Computed values

Formula & System & Functional & Remark & Result \\
\hline
Mo self-diffusion along the coincidence interface of Mo(110) with TiN(001) & matched at 12:10 surface cells, rotated by 26.2°, TiN strained by -1.9% and -4.1% & RPBE & the same calculation in r2SCAN missed its lab check; an idealized interface & formation energy of the Mo vacancy 1.37 eV; formation energy of the Mo self-interstitial 1.22 eV \\
Mo self-diffusion along the Σ5 (210)[001] symmetric tilt grain boundary in bcc Mo & - & DFT-PBEsol & the same calculation in r2SCAN missed its lab check & formation energy of the Mo vacancy 0.59 eV \\